In the lab, MgO3Si (enstatite, Pbca) at ambient pressure shows a band gap of 8.8 eV (300 K, normal-incidence specular reflectance). At the DD-PBE0 level, HP-clinoenstatite MgO₃Si (under 4 GPa) shows a theoretical minimum vertical band gap of 8.837 eV.
According to optB88-vdW, Ru₃Ti₂Zr [P4/mmm] (remark: doubtful: it includes the strain energy of another functional's geometry) has a ΔE_f of -0.70 eV per atom.
According to DFT-r2SCAN, AgIn [C2/m] has a theoretical E_gap of 0.00 eV.
According to DFT-PBEsol, Co₂MgSc₃ [P4/mmm] (remark: doubtful) has a DOS within ~0.2 eV of E_F of 0.602 states/eV per atom and a spin polarisation of the electronic states near the Fermi level of 36.17 %.
According to DFT-r2SCAN, PdF4 [Fdd2] (+2.4% biaxial strain in the (001) plane, other dimensions held) has a lowest optical phonon frequency at Γ (imaginary shown as negative) of 50.63 1/cm.
According to HISS, CN₃Nb₄ [P3̄m1] has a theoretical E_gap of 0.00 eV.
According to optB88-vdW, B₂CoMn₂ [Cmmm] (remark: doubtful: it includes the strain energy of another functional's geometry) has a ΔE_f of -0.29 eV per atom.
At the rigid-ion Morse (force field) level, ZrTi2O6 [Cm] (remark: doubtful) shows a cell volume per atom of 11.8 Å³/atom.